Computed values

Calculations on O vacancy with 2 added H atoms near the amorphous Al2O3/amorphous SiO2 interface (2.1 Å into the amorphous Al2O3 from interface 1) with TASK (remark: one site in one model; the same calculation in HSE06 missed its lab check) yield a +2/0 CTL referenced to the VBM of amorphous Al2O3 of 2.52 eV.